Computed values

In–As bond cleavage in In(OH)2(H2O)-AsH2 (a cluster model of InAs) by HF2⁻ in aqueous solution, microsolvated by 3 extra waters, 1 mol/L etchant, metal binds the entering ligand first by PBE0-D3(BJ)/SMD//B3LYP-D4 (remark: this method missed its lab check; includes the metal's uptake of water; the metal may hold too few waters) → G_rel of the 1st intermediate (intact bond, new metal-bound group other than H2O, T = 25 °C, referenced to separated reactants) -26.3 kJ/mol
aqueous-phase peroxyacetic acid oxidation of the Si-H bond in a Si(SiH3)(SnH3)(OH)-H cluster representing SiGeSn, 3 additional explicit water molecules, 1 M etchant, stepwise oxidation by PBE0-D3(BJ)/SMD//B3LYP-D4 (remark: this method missed its lab check) → Gibbs free energy of the first intermediate (adduct) relative to the separated reactants at 25 °C 60.3 kJ/mol, TS2 free energy vs. free reactants (2 H transfers, 25 °C) 69.1 kJ/mol, relative free energy at 25 °C of the adduct formed as the second intermediate, with the sum of the isolated reactants set to zero 33.9 kJ/mol, Gibbs energy of the third transition state relative to the separated reactants (H-O forms, Si-H breaks, O-O breaks and 3 H transfers, 25 °C) 81.7 kJ/mol
the aqueous cleavage of the Si-O bond of Si(OH)2-O in the ring Si(OH)2O(SiH2O)4 (a cluster model of SiO2) by H3PO4, 3 further explicit waters, etchant at 1 mol/L, associative path by ωB97M-V/SMD//B3LYP-D4 (remark: this method missed its lab check) → Gibbs free energy of the first intermediate (adduct) relative to the separated reactants at 25 °C 43.6 kJ/mol
aqueous-phase reaction Si(SiH3)(SnH3)(OH)-SiH3 + HF2⁻ (Si–Si cleavage, SiGeSn cluster model), 3 additional explicit H₂O, etchant at 1 mol L⁻¹, associative reaction path by PBE0-D3(BJ)/SMD//B3LYP-D4 (remark: this method missed its lab check) → Gibbs free energy of the first intermediate (adduct) relative to the separated reactants at 25 °C 27.6 kJ/mol, ΔG(IM2) relative to isolated reactants (bond cleaved, new group on central atom, T = 25 °C) 75.7 kJ/mol, Gibbs free energy of TS3 (H transfer) relative to the separated reactants at 25 °C 75.8 kJ/mol, ΔG(separated reactants → product complex) at 25 °C -58.0 kJ/mol